crystal	symmetry	case	functional	result
Lu2In	P63/mmc	-	DFT-HSE06	lowest optical phonon frequency at Γ (imaginary shown as negative) 49.03 cm^-1
lutetium scandium gold oxide LuScAu2O6	No. 10	biaxially strained by +3% in the (100) plane	PET-MAD-S 1.6 (machine-learned potential)	lowest optical phonon frequency at Γ (imaginary shown as negative) 65.99 cm^-1
In4AsP3	No. 221	under uniaxial strain of -1% in the [110] direction	DFT-HSE06	lowest optical phonon frequency at Γ (imaginary shown as negative) 43.47 cm^-1
titanium oxide TiO2	No. 33	-	DFT-r2SCAN	lowest optical phonon frequency at Γ (imaginary shown as negative) 15.43 cm^-1
zirconium germanide ZrGe	No. 63	(001) plane strained biaxially by +3%, remaining dimensions unchanged	DFT (LDA)	lowest optical phonon frequency at Γ (imaginary shown as negative) 86.60 cm^-1
TiPtNiZn intermetallic	No. 119	under uniaxial strain of -2.25% in the [100] direction	SevenNet-0 (machine-learned potential)	lowest optical phonon frequency at Γ (imaginary shown as negative) 83.39 cm^-1
francium yttrium selenide FrYSe2	No. 166	under uniaxial strain of -0.8% in the [11-20] direction	DFT-r2SCAN	lowest optical phonon frequency at Γ (imaginary shown as negative) 47.28 cm^-1
Ga2Al2N3P	No. 156	constrained to the In2Al2N3P lattice	SevenNet-l3i5 (machine-learned potential)	lowest optical phonon frequency at Γ (imaginary shown as negative) 67.69 cm^-1
HfRhCo4 intermetallic	No. 216	constrained to the NbRhCo4 lattice	DFT-PBEsol	lowest optical phonon frequency at Γ (imaginary shown as negative) 142.4 cm^-1
Cu2Co2PtNi intermetallic	No. 123	(001) plane strained biaxially by +1%, remaining dimensions unchanged	SevenNet-l3i5 (machine-learned potential)	lowest optical phonon frequency at Γ (imaginary shown as negative) 76.41 cm^-1
Rb2SnTeO6	No. 146	constrained to the K2SnTeO6 lattice	DFT-PBEsol	lowest optical phonon frequency at Γ (imaginary shown as negative) 108.1 cm^-1; average high-frequency dielectric constant 3.405; mean long-wavelength refractive index 1.845; birefringence (ne − no) -0.149
YPdP	P63/mmc	+1% biaxial strain in the (0001) plane	PET-OMat-S (machine-learned potential)	lowest optical phonon frequency at Γ (imaginary shown as negative) 51.90 cm^-1